Calculated properties

r2SCAN+SOC gives Bi3Au4Ca4As in Imm2, No. 44 an electronic DOS in a window of about ±0.4 eV centered on the Fermi energy of 0.170 states/eV per atom.